Computed values

| Crystal | Space group | System | Method | Remark | Result |
|---|---|---|---|---|---|
| PdPtNi<sub>2</sub>Ge<sub>4</sub> | Pm, #6 | 2 + 2 superlattice | PET-OMat-S (machine-learned potential) | - | cell volume per atom 15.2 Å^3/atom |
| SnS2 | - | sheet | LDA | - | ionisation energy 6.93 eV |
| NiB | Pnma | - | r2SCAN | - | density of electronic states g(E) within roughly 0.4 eV on either side of the Fermi level 0.378 states/eV per atom |
| CoNiTe<sub>4</sub> | P-3m1, #164 | 2 + 2 superlattice | AM05 | - | density of electronic states g(E) within roughly 0.4 eV on either side of the Fermi level 0.633 states/eV per atom |
| InAlSbP | Pmm2, #25 | - | PET-OMat-S (machine-learned potential) | - | cell volume per atom 28.0 Å^3/atom |
| HfMoN2 | P-6m2 | - | WC | - | density of electronic states g(E) within roughly 0.4 eV on either side of the Fermi level 0.291 states/eV per atom |
| ZrTiCl2F2 | P-6m2 | 1 + 1 superlattice | PBE | doubtful | net magnetization 0.30 μ_B/atom |
| PbBi<sub>2</sub>Te<sub>4</sub> | - | two-dimensional structure | rev-vdW-DF2 | - | calculated VBM–CBM gap 1.03 eV |
| tantalum diselenide | - | two-dimensional structure, two layers, turned 180°, Se over Ta | PBE+D3(BJ) | - | density of electronic states g(E) within roughly 0.2 eV on either side of the Fermi level 0.803 states/eV per atom; bilayer E<sub>bind</sub> per unit area 0.530 J/m² |
| InGaSSe | - | sheet, two layers, parallel, Se over S | PBEsol+D3 | - | EA 4.52 eV |
| In<sub>2</sub>SeS | - | two-dimensional structure | PBE+D3(BJ) | - | formation energy per atom -0.48 eV/atom |
| ScBiSe<sub>2</sub>Te | - | two-dimensional structure | PBE+D3(BJ) | - | lattice constant a 4.041 Å; average nearest-neighbour interatomic distance 2.831 Å; separation of the outermost nuclei along the surface normal 6.853 Å |
| Pb<sub>2</sub>CSn | P3m1, #156 | - | PET-OMAD-S (machine-learned potential) | - | c<sub>44</sub> 1.78 GPa; highest zone-center phonon frequency of the computed cell 524.7 cm-1; Poisson's ratio (Hill) 0.416 |
| CuAu-type GaInP<sub>2</sub> | - | - | PBE | - | lattice constant a 4.042 Å; c-axis lattice parameter 5.765 Å; D<sub>calc</sub> 4.346 g cm⁻³; average nearest-neighbour interatomic distance 2.449 Å; average distance between Ga and its 4 nearest neighbours 2.415 Å |
| MoSiC2 | P63mc | - | LDA | - | lattice constant a 3.070 Å; c-axis lattice parameter 11.02 Å; D<sub>calc</sub> 5.465 g cm⁻³; average nearest-neighbour interatomic distance 1.912 Å; average distance between Mo and its 4 nearest neighbours 2.021 Å |
| Sn<sub>3</sub>S<sub>2</sub>Se | P-3m1, #164 | - | MACE-MPA-0 (machine-learned potential) | - | formation energy per atom -0.41 eV/atom |